Computed values

At the PET-OMAD-S (machine-learned potential) level, Sn$_3$SiGe$_4$ (P$\bar{4}$3m) shows a S-wave velocity of the polycrystalline material of 2.162 km/s and a θ$_D$ from elastic constants of 241.2 K. According to r2SCAN, InGaPAs (Pm) has a S-wave velocity of the polycrystalline material of 2.810 km/s and a θ$_D$ from elastic constants of 321.9 K. According to PBE, CaAl$_2$Ga$_2$O$_7$ (P$\bar{1}$) has a S-wave velocity of the polycrystalline material of 3.377 km/s and a θ$_D$ from elastic constants of 475.0 K. At the PBEsol level, Cu3Ni (Pm-3m) shows a S-wave velocity of the polycrystalline material of 2.549 km/s and a θ$_D$ from elastic constants of 383.3 K. According to PET-MAD-S 1.6 (machine-learned potential), ZrTaNb$_4$N$_6$ (Cm) has a S-wave velocity of the polycrystalline material of 4.772 km/s and a θ$_D$ from elastic constants of 700.6 K. At the PET-OMAD-S+D3(BJ) (machine-learned potential) level, Ag$_2$AlGaTe$_4$ (I$\bar{4}$) shows a S-wave velocity of the polycrystalline material of 1.653 km/s and a θ$_D$ from elastic constants of 180.6 K. According to PBEsol, Sc$_2$InGaO$_6$ (R3) has a S-wave velocity of the polycrystalline material of 3.764 km/s and a θ$_D$ from elastic constants of 558.5 K. According to PBEsol, MgZn$_3$F$_8$ (Immm) has a S-wave velocity of the polycrystalline material of 2.938 km/s and a θ$_D$ from elastic constants of 435.6 K. According to MACE-MPA-0 (machine-learned potential), Rb$_3$KHg$_2$O$_4$ (Amm2) has a S-wave velocity of the polycrystalline material of 1.626 km/s and a θ$_D$ from elastic constants of 184.9 K. At the EAM (force field) level, Pt2NiPd2 (Cm) shows a S-wave velocity of the polycrystalline material of 2.053 km/s and a θ$_D$ from elastic constants of 286.3 K. According to MACE-MPA-0 (machine-learned potential), InAl$_2$GaO$_6$ (Cm) has a S-wave velocity of the polycrystalline material of 3.760 km/s and a θ$_D$ from elastic constants of 557.6 K. According to PBEsol, Al2B2P3N (Fmm2) has a S-wave velocity of the polycrystalline material of 5.342 km/s and a θ$_D$ from elastic constants of 744.0 K.